Ag2HgSiS2Te2 in Aem2 was studied in PET-OMat-S (machine-learned potential) (remark: without LO-TO splitting), where its highest-frequency Γ mode without LO–TO splitting equals 514 cm⁻¹.
tetragonal MgPbZn2Se4 in I-42m, no. 121 was studied in AM05, where its V/N equals 27.1 Å3/atom.
tetragonal TaNbCo3Al3 in P4mm, no. 99 (+2% biaxial strain in the (001) plane, other dimensions held) was studied in DFT (LDA), where its D(E) averaged from about 0.2 eV below to about 0.2 eV above EF equals 0.860 states/eV per atom.
cubic Rb3TaTe4 in I-43m, no. 217 was studied in DFT-HSE06, where its V/N equals 44.3 Å3/atom.
rhombohedral NiAgCu5 in R3m, no. 160 was studied in rVV10, where its D(E) averaged from about 0.2 eV below to about 0.2 eV above EF equals 0.438 states/eV per atom.
monoclinic C7H3IN4 in P21, no. 4 (at 1.5 GPa) was studied in r2SCAN+D4, where its directionally averaged hole effective mass (harmonic mean) equals 1.580 m0.
Within DFT-PBEsol, Ca4NiAu3 in Pmm2 is found to have a mass density of 7.077 g/cc, an average nearest-neighbour interatomic distance of 2.851 Å, a lattice constant a of 4.023 Å, a b-axis lattice constant of 4.394 Å, a unit-cell parameter c of 10.75 Å and an average nearest-neighbor distance at the 2-coordinate Au site of 2.730 Å.
Within WC, hexagonal Ba2PtIrSb2 in P-6m2, no. 187 is found to have a ΔEf of -0.71 eV atom⁻¹.
Within DFT (LDA), Mg2Pb2S2TeSe in Pm is found to have a V/N of 29.7 Å3/atom.
Within r2SCAN+rVV10, cubic Cs3NaNb4O12 in Im-3m, no. 229 is found to have an electron effective mass m* of 0.42 m0.
Au3TaTe4 in P-42m (-1% biaxial strain in the (001) plane) was studied in optB88-vdW, where its D(E) averaged from about 0.2 eV below to about 0.2 eV above EF equals 0.096 states/eV per atom.
tetragonal Pb4SnSe3Te2 in I4mm, no. 107 (+2% biaxial strain in the (001) plane) was studied in AM05, where its calculated min. direct gap equals 0.490 eV.
Ti4PdPtNi2Si4 in Pm was studied in TPSS, where its calculated min. direct gap equals 0.738 eV.
Within SevenNet-l3i5 (machine-learned potential), orthorhombic FePdNi in Amm2, no. 38 is found to have a V/N of 12.6 Å3/atom.
tetragonal MgBeSi2As4 in I-4, no. 82 (-1% biaxial strain in the (001) plane) was studied in MN15, where its V/N equals 20.7 Å3/atom.
tetragonal Ti2WCr3 in P4/mmm, no. 123 was studied in MACE-MPA-0 (machine-learned potential), where its ΔEf equals 0.02 eV atom⁻¹.